With r2SCAN, we obtain for MgIn2Se4 (R-3m) a total magnetic moment per atom of 0.00 μB/atom.
With r2SCAN+rVV10, we obtain for rhombohedral Tl3W2Cl9 (R3m) a total magnetic moment per atom of 0.00 μB/atom.
Calculations on RbAgSe (P63/mmc) with r2SCAN+rVV10 yield a total magnetic moment per atom of 0.00 μB/atom.
Calculations on monoclinic BaBr6 (C2/c) with r2SCAN yield a total magnetic moment per atom of 0.00 μB/atom.
With r2SCAN+rVV10, we obtain for orthorhombic VFe3Ni4 (Cmmm) a total magnetic moment per atom of 1.21 μB/atom.
Calculations on orthorhombic CuNCl (Pbam) with r2SCAN+rVV10 yield a total magnetic moment per atom of 0.00 μB/atom.
Calculations on PbSbO2I (Cmmm) with vdW-DF-cx yield a total magnetic moment per atom of 0.00 μB/atom.
With r2SCAN, we obtain for NiZrS2 (Pnma) a total magnetic moment per atom of 0.00 μB/atom.
Calculations on K2BaCl4 (I-42d) with PBE yield a total magnetic moment per atom of 0.00 μB/atom.
With r2SCAN, we obtain for cristobalite-type BAsO4 a total magnetic moment per atom of 0.00 μB/atom.
With r2SCAN, we obtain for hexagonal HoRh2H2 (P6/mmm) (remark: 4f moments left out) a total magnetic moment per atom of 0.00 μB/atom.
Calculations on cubic BaGe6 (Im-3m) with r2SCAN yield a total magnetic moment per atom of 0.00 μB/atom.
Calculations on tetragonal BaZrWN4 (I-4) with r2SCAN yield a total magnetic moment per atom of 0.00 μB/atom.
With r2SCAN+U, we obtain for orthorhombic CsFeO2 (Ima2) a total magnetic moment per atom of 0.00 μB/atom.
With PBE, we obtain for rhombohedral CdHfO3 (R32) a total magnetic moment per atom of 0.00 μB/atom.
Calculations on cubic UIr2 (Fd-3m) with PBE yield a total magnetic moment per atom of 0.00 μB/atom.
With HSEsol, we obtain for orthorhombic NaYSiS4 (Ama2) a total magnetic moment per atom of 0.00 μB/atom.
Calculations on Zr3Ni (Pm-3n) with r2SCAN yield a total magnetic moment per atom of 0.00 μB/atom.
Calculations on perovskite NaSbO3 with PBE yield a total magnetic moment per atom of 0.00 μB/atom.
Calculations on KAgFeTe2 (Cmme) with r2SCAN yield a total magnetic moment per atom of 0.00 μB/atom.
With r2SCAN+rVV10, we obtain for rhombohedral SrYb2(PO4)2 (R-3m) a total magnetic moment per atom of 0.00 μB/atom.
Calculations on orthorhombic La2Ru3Ge5 (Ibam) with r2SCAN yield a total magnetic moment per atom of 0.00 μB/atom.
Calculations on DyAu6In (Pmmn) with PBE (remark: 4f moments left out) yield a total magnetic moment per atom of 0.00 μB/atom.
With r2SCAN+U, we obtain for triclinic CdCoO3 (P-1) a total magnetic moment per atom of 0.00 μB/atom.
Calculations on TbAu2Si2 (I4/mmm) with r2SCAN (remark: 4f moments left out) yield a total magnetic moment per atom of 0.00 μB/atom.
With r2SCAN, we obtain for tetragonal ScMgPt2 (I4/mmm) a total magnetic moment per atom of 0.00 μB/atom.
With r2SCAN+rVV10, we obtain for monoclinic HgNO3 (P21/c) a total magnetic moment per atom of 0.00 μB/atom.
With PBEsol, we obtain for hexagonal Ti3V2Sb3 (P63/mcm) a total magnetic moment per atom of 0.00 μB/atom.
Calculations on trigonal YMg2Ag3 (P-3m1) with r2SCAN yield a total magnetic moment per atom of 0.00 μB/atom.
With PBE, we obtain for monoclinic Zr2CrCd3 (Pc) a total magnetic moment per atom of 0.00 μB/atom.
With r2SCAN+D4, we obtain for NH2TeF5 (P21) a total magnetic moment per atom of 0.00 μB/atom.
With r2SCANh, we obtain for tetragonal Na2BeGeO4 (I-4) a total magnetic moment per atom of 0.00 μB/atom.